When CdZrSi2O7 (C2) (ε = -4.5% along [100], all other strain components zero) is calculated with r2SCAN meta-GGA, the direction-averaged hole mass m_h (harmonic mean) is 2.280 mₑ, the energy relative to the unstrained structure is 23.69 meV per atom and the tension-positive uniaxial stress is -13.75 GPa.
When Ta4Nb2C3 (P3m1) is calculated with DFT (PBEsol), the formation energy is -0.63 eV/atom.
We ran SevenNet-0 (machine-learned potential) on InAu2Al2P5 (C2221) and found that its VRH shear modulus G is 20.19 GPa, its aggregate Young's modulus Y (VRH) is 55.93 GPa, its ν (Hill average) is 0.385, its isotropic aggregate V_P is 4.486 km s⁻¹, its speed of sound (shear waves, polycrystal) is 1.940 km s⁻¹ and its Θ_D (elastic) is 232.2 K.
We ran HSE06 hybrid DFT on ordered In0.25Al0.75P0.5Sb0.25As0.25 (Cm) ((100)-plane biaxial strain: -1%) and found that its calculated energy band gap is 1.61 eV.
We ran PET-OMat-S (machine-learned potential) on Pt4NiCu3 (P4/mmm) (uniaxially strained by -1.5% along [100]) and found that its cell volume per atom is 13.7 Å³/atom.
When Mg2Co3Ga (R-3m) is calculated with DFT-LDA, the net magnetization is 0.55 μB/atom.
We ran PBEsol+SOC on CeRu2As2 (I4/mmm) (+2% biaxial strain in the (001) plane, other dimensions held) and found that its N(E) within ~0.2 eV of E_F is 1.458 states/eV per atom, its maximum atom-resolved spin moment is 0.547 μB and its largest magnitude of the atomic orbital moment μ_L is 0.480 μB.
When CrZr2NbN4 (I-4m2) (ferromagnetic (110) planes stacked antiferromagnetically) is calculated with r2SCAN meta-GGA, the net magnetization is 0.00 μB/atom.